Computed values

According to PET-OMat-S (machine-learned potential), a neutral Pd<sub>Pt</sub> center (next to 1 Ni, 7 Pd and 4 Pt) in NiPd<sub>3</sub>Pt<sub>4</sub> (C2/m) (32-atom host supercell, chemical potentials taken from the elemental phases) has a defect formation enthalpy ΔH<sub>f</sub> of 0.0 eV. At the DFT-PBEsol level, Cs2Mn3Te4 (Ibam) (remark: not the ground state; doubtful: it relaxed to a cell whose proportions differ from the given one's by over 8%) shows a theoretical E<sub>gap</sub> (HOMO-LUMO) of 0.000 eV. At the r²SCAN+SOC level, a neutral V<sub>Y</sub> center (3-fold site) in GaY<sub>8</sub>Te<sub>4</sub>S<sub>3</sub> (R-3m) (cell size N<sub>atoms</sub> = 32) shows an average DOS within approximately ±0.4 eV of the Fermi level of 0.356 states/eV per atom. According to DFT-PBEsol, TiZr<sub>3</sub>HfN<sub>5</sub> (I4mm) has an elastic constant C<sub>33</sub> of 583.9 GPa, an elastic constant C<sub>44</sub> of 132.7 GPa and a ν<sub>VRH</sub> of 0.241.